Computed values

## Pd2Ge (P4/nmm), +2.4% biaxial strain in the (001) plane
DFT (r2SCAN) results
lattice constant a: 3.899 Å
lattice constant c: 6.292 Å
density: 9.909 g/cm³
mean distance to the nearest neighbour: 2.439 Å
shortest distance from Pd to its first shell of neighbours: 2.394 Å
longest distance from Pd to its first shell of neighbours: 3.006 Å
expt.: unstrained Pd2Ge (Fe2P type, P-62m): density 10.69 g/cm³ (X-ray density)

## B5PN2Sb2 (Imm2)
DFT (r2SCAN) results
formation energy: 0.45 eV/atom

## BaKP (F-43m, no. 216), ε_biax = +1.2% in the (110) plane
DFT (PBEsol) results
remark: doubtful
hole mass (harmonic mean over directions): 1.275 m_e

## GaHg2AuTe4 (I-42m, no. 121)
PET-OMat-S (machine-learned potential) results
lowest optical phonon at the zone centre (negative if imaginary): 22.04 cm⁻¹